First-principles data

Compound, Case, Functional, Remark, Result
Co at the Σ13 (320)[001] STGB in fcc Cu, solute coverage of one atom per 0.69 nm², r2SCAN meta-GGA, only its sign was checked against measurements, "free-surface minus interface segregation energy per solute atom (Rice-Wang, negative = embrittling), with the most stable site on either fracture surface -0.01 eV; work of separation with solute minus that without, per area (solute at the most stable site of either fracture surface) 0.00 J/m2"
reaction RuCp2* → Ru(Cp)* + (Cp)* on Al-terminated RuAl(100), -, harmonic transition-state theory on RPBE//rev-vdW-DF2, "the saddle is mainly another motion than the bond's breaking; the reactant is unbound in this method, so this means little", "200 °C forward rate constant, log10(k/s⁻¹) -8.6; 300 °C forward rate constant, log10(k/s⁻¹) -5.1; 400 °C forward rate constant, log10(k/s⁻¹) -2.5"
Ti(NH2)F3* → TiF3* + NH2* on N/Ti-terminated TiN(100), -, optB88-vdW//rev-vdW-DF2, the same calculation in rev-vdW-DF2 missed its lab check, reaction barrier measured from the adsorbed reactant 1.89 eV
a free-standing (001) film of 6 cation layers cut from tetragonal (P42/nmc) Hf0.5Zr0.5O2, "indexed on a 3.6 × 3.6 × 5.2 Å cell, Hf and Zr in alternate planes, at -3% biaxial strain, bare", one-shot HSE06 on r²SCAN+rVV10 orbitals and geometries, not checked against measurements; the k-mesh can miss a band edge, "electron affinity E_vac − EC (bulk EC, avg. of both faces) 2.73 eV"
isolated Cl adatom on Ni(111), -, RPBE, not checked against measurements, adsorption energy referenced to the isolated gas-phase atom (negative if bound) -3.165 eV
SiO2/Si(001), O atom (bonded to 2 Si at 1.60 Å with an angle of 152°; 3.9 Å from the defect's centre; 2.6 Å into the amorphous SiO2 from the interface) at an O vacancy (charge 0; 3.9 Å into the amorphous SiO2 from the interface) in a stack, HSE06 hybrid DFT, one small model of the interface, IAO-derived net atomic charge q(O) in the ground state -0.93 e
isolated neutral O–Xe diatomic system, "lowest-energy electronic solution found, vs. two non-interacting atoms", scalar-relativistic r²SCAN, not checked against measurements, interatomic potential at 1.1 Å 43.30 eV; interatomic potential at 1.2 Å 25.22 eV; interatomic potential at 1.3 Å 14.31 eV; interatomic potential at 1.4 Å 7.851 eV; interatomic potential at 1.5 Å 4.111 eV; interatomic potential at 1.6 Å 2.029 eV
"amorphous SiO2 after drying, with 1.4 free OH/nm² and exposed, strained Si centers", "C atom (in C5HF6O2; bonded to 3 F and C; C-F 1.33 to 1.35 Å, C-C 1.55 Å) of reacted hexafluoroacetylacetone (enol) (split into C5HF6O2 (on Si) and H (on O)), adsorbed at a surface density of 0.69 × 10¹⁴ per cm²", r²SCAN on r²SCAN+rVV10 geometries, "one small patch, and a learned potential made the glass; the surface is metastable, as it has a lower form; other products may be lower", "ground-state QTAIM charge of C 1.84 e; QTAIM charge of C in the presence of the core hole, including the hole's charge 0.93 e; increase in the adsorbate's Bader electron population with the core hole (an overestimate of the charge transfer) 0.05"
aqueous cleavage of the Si-H bond of Si(SiH3)3-H (a cluster model of silicon) by HF with H3O⁺, "reactants plus 3 explicit H2O, preformed etchant complex conc. 1 M, direct non-adduct route", ωB97M-V/SMD//B3LYP-D4, this method missed its lab check, "E_elec(RC) rel. to isolated reactants -20.0 kJ mol⁻¹; electronic energy of the transition state relative to the separated reactants (Si-F forms, Si-H breaks and 3 H transfers) 58.1 kJ/mol; Eel(product complex) − Eel(separated reactants) -56.4 kJ mol⁻¹"
O-deficient orthorhombic Pca2_1 Hf0.25Zr0.75O2 with uncompensated vacancies on 6.25% of the O sites, "zero stress, one Zr24Hf8O60 special quasirandom structure (SQS)", DFT (PBEsol), not checked against measurements, calculated bandgap (counting any defect levels) 0.85 eV
orthorhombic Pca2_1 ZrO2 with Gd and Sc on 3.12% and 3.12% of the cation sites and compensating V_O on 1.56% of the O sites, "zero stress, one Zr30GdScO63 special quasirandom structure (SQS)", r²SCAN+rVV10, not checked against measurements, bulk modulus (Voigt–Reuss–Hill average) 208 GPa; arithmetic mean of the Voigt and Reuss shear moduli 101 GPa
reaction between RuCl2(CO)3 and SiCl3 adsorbates giving surface-bound RuCl(CO)3 and SiCl4 on the (110) face of CsCl-type RuSi terminated by both ruthenium and silicon, -, harmonic transition-state theory on rev-vdW-DF2, "this method missed its lab check on barriers; only an estimate, as no saddle converged; further bonds break past the saddle", "log10 of the site-normalized forward rate constant in s⁻¹ at unit coverages, 200 °C 3.5; log10 of the site-normalized forward rate constant in s⁻¹ at unit coverages, 300 °C 5.3; log10 of the site-normalized forward rate constant in s⁻¹ at unit coverages, 400 °C 6.6; log10 of the reverse rate coefficient in s⁻¹ per surface site at 300 °C, for unit coverages of the reacting species 13.1"